Calculated properties

When an O atom (bonded to 2 In and 2 Zn at 2.02 to 2.41 Å) in amorphous In-Zn mixed oxide with a molar In-to-Zn ratio of 1:3 (quenched sample no. 5, free of defects) is calculated with r²SCAN (remark: such values missed their lab check; a learned potential made the glass; the sign means little, as η is near 1), the ¹⁷O quadrupole coupling C_Q (eQV_zz/h) is 2.84 MHz and the quadrupolar asymmetry parameter ηQ is 0.95.

We ran LAK on r2SCAN geometries on an O atom (bonded to 1 In, 1 Ga and 2 Zn; 2.59 Å from the defect) at interstitial H (charge -1; as a hydroxyl; nearest metals Zn at 2.2 Å, In at 2.4 Å, Zn at 2.4 Å, Zn at 2.7 Å and Zn at 3.0 Å) in a-In–Ga–Zn–O with cation ratio In:Ga:Zn = 1:1:2 (remark: such values missed their lab check; a learned potential made the glass; it may ionize in a larger cell; metals trap two of the electrons, and in HSE06 such forms are almost never as stable as charge +1) and found that its ¹⁷O quadrupole coupling C_Q (eQV_zz/h) is 3.58 MHz.

We ran r²SCAN on an O atom (bonded to 2 In and 2 Zn; 3.38 Å from the defect) at interstitial H (charge -1; as a hydroxyl; nearest metals Zn at 2.3 Å, Zn at 2.4 Å, In at 2.8 Å, Zn at 3.0 Å and In at 3.0 Å) in amorphous In-Zn mixed oxide with a molar In-to-Zn ratio of 1:2 (remark: such values missed their lab check; a learned potential made the glass; it may ionize in a larger cell; metals trap two of the electrons, and in HSE06 such forms are almost never as stable as charge +1) and found that its ¹⁷O quadrupole coupling C_Q (eQV_zz/h) is -0.68 MHz and its quadrupolar asymmetry parameter ηQ is 0.68.

We ran HSE06 on r2SCAN geometries on an O atom (bonded to 3 Ga; 2.89 Å from the defect) at an O vacancy holding one H (charge -1; as H on metal; the missing O was bonded to 3 Ga; nearest metals Ga at 1.6 Å, In at 2.2 Å, Ga at 2.3 Å, Ga at 2.9 Å and Ga at 3.4 Å) in amorphous In-Ga mixed oxide with a molar In-to-Ga ratio of 1:2 (remark: such values missed their lab check; a learned potential made the glass; metals trap two of the electrons, and in HSE06 such forms are almost never as stable as charge +1) and found that its ¹⁷O quadrupole coupling C_Q (eQV_zz/h) is 5.42 MHz.

We ran HSE06 on r2SCAN geometries on an O atom (bonded to 1 Ga and 2 Zn at 1.81 to 1.98 Å) in amorphous Ga-Zn mixed oxide with a molar Ga-to-Zn ratio of 1:1 (quenched sample no. 4, free of defects) (remark: such values missed their lab check; a learned potential made the glass) and found that its ¹⁷O quadrupole coupling C_Q (eQV_zz/h) is 5.38 MHz.

When an O atom (bonded to 3 Ga; 3.76 Å from the defect) at interstitial H (charge +1; as a hydroxyl; nearest metals Ga at 2.4 Å, Ga at 2.5 Å, Ga at 2.5 Å, Zn at 3.0 Å and Ga at 3.1 Å) in amorphous Ga-Zn oxide (Ga:Zn = 5:1) is calculated with r²SCAN (remark: such values missed their lab check; a learned potential made the glass), the ¹⁷O quadrupole coupling C_Q (eQV_zz/h) is 6.23 MHz and the quadrupolar asymmetry parameter ηQ is 0.29.

We ran r²SCAN on an O atom (bonded to 3 Ga; 3.82 Å from the defect) at interstitial H (charge -1; as a hydroxyl; nearest metals Ga at 2.5 Å, Ga at 2.5 Å, Ga at 2.6 Å, Ga at 2.6 Å and Ga at 2.9 Å) in amorphous In-Ga mixed oxide with a molar In-to-Ga ratio of 1:5 (remark: such values missed their lab check; a learned potential made the glass; metals trap two of the electrons, and in HSE06 such forms are almost never as stable as charge +1; includes a lasting rearrangement of the glass) and found that its ¹⁷O quadrupole coupling C_Q (eQV_zz/h) is 4.34 MHz and its quadrupolar asymmetry parameter ηQ is 0.89.

When an O atom (bonded to 2 In and 1 Ga; 2.77 Å from the defect) at an O vacancy (charge +2; the missing O was bonded to 1 In and 2 Ga; nearest metals Ga at 1.7 Å, In at 2.3 Å, Ga at 2.9 Å, Ga at 3.0 Å and In at 3.5 Å) in a-In–Ga–Zn–O with cation ratio In:Ga:Zn = 3:2:1 is calculated with LAK on r2SCAN geometries (remark: such values missed their lab check; a learned potential made the glass; the sign means little, as η is near 1), the ¹⁷O quadrupole coupling C_Q (eQV_zz/h) is -2.94 MHz.